Calculated properties

Nb4W3 [R-3m] | r2SCAN | distance between nearest niobium atoms 2.76 Å | closest Nb–W contact distance 2.78 Å | distance between nearest tungsten atoms 2.79 Å
Cs2O7PbV2 [R-3m] | r2SCAN | valence-band hole effective mass within the ab plane 8.4 mₑ
CrMoO6V2 [R3] | r²SCAN+U | linear pressure coefficient of Eg -7.6 meV/GPa | calculated ∂Eg/∂(ln V) 1.67 eV | calculated dE_g^dir/d ln V 2.14 eV | d ln M/d ln V 0.36 | bulk modulus B 218 GPa
PtIn6Ge2O9 [Fm-3m] | r2SCAN | linear pressure coefficient of Eg 46.0 meV/GPa | calculated ∂Eg/∂(ln V) -6.44 eV | calculated dE_g^dir/d ln V -5.93 eV | bulk modulus B 140 GPa
Cu3Rh2Sr [Cmcm] | r2SCAN | principal EFG component Vzz at the Sr site -6.05 ×10²¹ V/m² | asymmetry parameter of the electric field gradient at Sr 0.07 | size of the Sr NMR quadrupolar coupling CQ 44.6 MHz | highest pure quadrupole resonance frequency of strontium 7.44 MHz | principal EFG component Vzz at the Rh site 5.39 ×10²¹ V/m² | asymmetry parameter of the electric field gradient at Rh 0.40
CoPt2 [Pnma] | r2SCAN | occupation n_3d per Co atom 7.6 | occupied Co 3d band centre relative to EF -2.80 eV | occupation n_5d per Pt atom 9.0 | occupied Pt 5d band centre relative to EF -3.66 eV
CaMnRh [P4/nmm] | r2SCAN | partial DOS of Ca 3d states at EF per eV and Ca atom 0.26 | partial DOS of Mn 3d states at EF per eV and Mn atom 0.17 | partial DOS of Rh 4d states at EF per eV and Rh atom 0.22
Zr6NiSi2 [P-62m] | r2SCAN | closest Zr–Ni contact distance 2.60 Å | closest Zr–Si contact distance 2.85 Å
InGeTe3 [R-3] | r²SCAN+rVV10 | bulk modulus 27 GPa
Ir6MoV [P-6m2] | r2SCAN | calculated band gap including spin-orbit coupling 0.00 eV
Y3RhIn2Al3 [P-62m] | r2SCAN | occupation n_5p per In atom 2.4 | occupied In 5p band centre relative to EF -2.05 eV | occupation n_3p per Al atom 2.2 | occupied Al 3p band centre relative to EF -2.81 eV
UIrSn [P-62m] | r2SCAN | closest Ir–Sn contact distance 2.76 Å | closest U–Ir contact distance 3.02 Å